| formula | system | functional | remark | nearest-neighbour distance from Ge [Å] |
|---|---|---|---|---|
| an extra Ge atom in phosphosilicate glass with one P to eight Si | charge +2, mean over cells' lowest sites | DFT-r2SCAN | this method missed its lab check; the glass is a bond-switching model | 1.77 |
| an extra Ge atom in organosilicate glass (SiCOH) with one methyl group to three Si | charge 0, mean over cells' lowest sites | DFT-r2SCAN | this method missed its lab check; the glass is a bond-switching model | 1.57 |